Calculated properties

Sc2Te (I4/mmm)
functional: r2SCAN+SOC
density of states within about 0.4 eV of the Fermi energy: 0.852 states/eV per atom

MgRu2Sn2 (P4/mbm), (100) surface, 3.7 Å film
functional: PBEsol
work function: 4.41 eV

HfSnPtS6 (P3m1), Ge_Sn, 1 out of 4
functional: r2SCAN+D3(BJ)
substitution energy: 0.84 eV

KCuS (P63/mmc)
functional: HSE06
theoretical largest Eg near the Fermi energy: 1.682 eV
theoretical E_gap (HOMO-LUMO): 1.682 eV